DFT results

| compound | space group | system | method | remark | result | experimental value |
|---|---|---|---|---|---|---|
| CsCl-type CsBr (110) | - | 12.0 Å thick layer | HSE06@PBE | - | E_vac − E_CBM 1.00 eV | - |
| CuPt-ordered Ga2AsSb | R3m | (11-20) surface, 8.3 Å film | PBEsol | - | average nearest-neighbor distance ⟨dNN⟩ 2.491 angstrom; slab thickness d between the centres of the outermost atoms 7.177 angstrom; separation of the closest pair of atoms 2.434 angstrom | - |
| MgTe | Fm-3m | (001) surface, 14.9 Å film | LDA | doubtful: it includes the strain energy of another functional's geometry | surface energy γ 0.43 J/m2 | - |
| WMoC (tungsten molybdenum carbide) | Pna21 | (010) facet, 12.2 Å thick layer | PBE | - | electronic density of states near the Fermi level (within about 0.2 eV) 0.589 states/eV per atom | - |
| ordered AlP0.2As0.8 | I-4 | - | PBE | - | calculated band gap Eg 1.46 eV | - |
| intermetallic CoNiAl2 (110) | Pmm2 | 4.3 Å thick layer | PET-OMat-S (machine-learned potential) | - | surface energy γ 1.29 J/m2 | - |
| ZnO (zinc oxide) | - | thin film exposing the (10-10) face, about 11 Å thick, with manganese in place of the outermost zinc | PBE | - | calculated band gap Eg 0.00 eV | - |
| β-Ge3N4 | P63/m | - | LDA | - | a-axis lattice constant 8.029 angstrom; unit-cell edge length c 3.073 angstrom | a = 8.028, c = 3.077 Å (β) |
| InAl2P3 (indium aluminum phosphide) | P3m1 | (11-20) facet, 5.9 Å thick layer | PBE | - | E_vac − E_CBM 4.86 eV | - |
| HfWN2 (hafnium tungsten nitride) | P-6m2 | (11-20) facet, 4.4 Å thick layer | SevenNet-l3i5 (machine-learned potential) | - | surface energy γ 1.78 J/m2 | - |
| intermetallic Au3CuSn4 | P2/m | - | PBEsol | - | ΔHf -0.18 eV atom⁻¹ | - |
| InGaO3 | R3c | - | HSE06@PBE | - | calculated smallest direct gap 3.354 eV | InGaO3 (β-Ga2O3 type, C2/m): band gap = 3.3 eV (approximate) |
| cubic Laves phase Zn2Hf | - | - | PBEsol | doubtful | electronic density of states near the Fermi level (within about 0.4 eV) 0.902 states/eV per atom | - |
| Pt3Cd | Pm-3m | neutral Cd vacancy, 32-atom cell | r²SCAN | - | mean outward relaxation of the nearest neighbours around the defect -0.072 angstrom; largest displacement magnitude among host-lattice atoms 0.072 angstrom | - |
| VSn3O8 (vanadium tin oxide) | Immm | - | PBE | - | ΔHf -1.79 eV atom⁻¹ | - |
| InTe (indium telluride) | I4/mcm | Zn incorporated on the In sublattice (Zn_{In}) (4-fold site), x_Zn = 6.25% | PBEsol | - | a-axis lattice constant 8.198 angstrom; unit-cell edge length c 7.052 angstrom; average distance from the impurity site to the 4 nearest atoms 2.705 angstrom; atomic volume change ΔΩ/Ω0 -2.541 % | - |
| intermetallic Cu3Sn (100) | Pmmn | 6.5 Å thick layer | PBE | - | work function Φ 4.53 eV | - |
| KO3Br | R3m | (11-20) surface, 14.8 Å film | PBEsol+D3 | - | calculated band gap Eg 3.89 eV | - |
| ReAg2Cl6 (rhenium silver chloride) | R-3 | Cd incorporated on the Ag sublattice (Cd_{Ag}), x_Cd = 25% | rev-vdW-DF2 | - | total spin magnetic moment of the cell 5 μ_B; largest local spin magnetic moment μ_spin 1.991 μ_B | - |
| CsCNS | Pnma | (100) surface, 12.3 Å film | PBEsol | - | ionisation energy 5.57 eV | - |
| MgGeN2 (11-20) | P3m1 | 8.0 Å thick layer | revPBE+D3(BJ) | - | ionisation energy 4.53 eV | - |
| HfTi2N3 (hafnium titanium nitride) | I4/mmm | neutral N vacancy (V_{N}) (next to 1 Hf and 5 Ti), 30-atom cell, chemical potentials of the pure elements | PBEsol | - | formation energy E_f 3.23 eV | - |
| Li3Sb (lithium antimonide) | Pm-3m | neutral Li vacancy (V_{Li}) (site 2 of 2), Li-rich case, periodic cell with 32 atoms | revTPSS | doubtful: it includes the strain energy of another functional's geometry | formation energy E_f 1.09 eV | - |
| TaW3Si8 (tantalum tungsten silicide) | P4/mmm | Mo incorporated on the W sublattice (Mo_{W}) (site 2 of 2), 1 out of 6 | r²SCAN | - | energy of substitution -0.40 eV | - |